1. ordered Hf₀.₅Zr₀.₅O₂ [Pc, #7], Pt replacing Hf, polar orthorhombic phase, Hf and Zr in alternate (001) planes, charge +1, spin 1/2, about C1 symmetry, nucleus: Zr with 7 O at 2.01 to 2.38 Å, 2.38 Å from the atom with the most spin: DD-PBE0 on HSE06 geometries (remark: hardly checked against measurements for such a metal; the isotropic part lacks core polarization) axial ⁹¹Zr hyperfine coupling b (A∥ = a + 2b) 0.25 MHz
2. monoclinic zirconium(IV) oxide, Ir replacing Zr, charge +2, spin 3/2, about C1 symmetry, nucleus: Zr with 7 O at 2.04 to 2.25 Å, 3.23 Å from the atom with the most spin: HSE06 (remark: hardly checked against measurements for such a metal; the isotropic part lacks core polarization) axial ⁹¹Zr hyperfine coupling b (A∥ = a + 2b) -1.03 MHz